Crystal & Case & Method & Remark & Result \\
\hline
defect complex of an oxygen vacancy and an added sulfur atom near the a-Al$_2$O$_3$/a-InGaZnO$_4$ heterointerface & 0.7 Å into the amorphous InGaZnO4 from interface 2 & DFT-r2SCAN & one site in one model; the glass itself may hold the carrier; includes a wider rearrangement of the stack; an unsure charge correction; the same calculation in HSE06 missed its lab check & (+4/0) charge transition level above the VBM of amorphous InGaZnO$_4$ 1.00 eV \\
V_O plus 2 N replacing 2 neighboring O, near the a-SiO$_2$/a-InGaZnO$_4$ heterointerface & 1.2 Å into the amorphous InGaZnO4 from interface 2 & DFT-r2SCAN & one site in one model; one charge is only metastable; the glass itself may hold the carrier; the same calculation in HSE06 missed its lab check & (0/-2) charge transition level above the VBM of amorphous InGaZnO$_4$ 2.07 eV; (-1/-2) charge transition level above the VBM of amorphous InGaZnO$_4$ 1.60 eV \\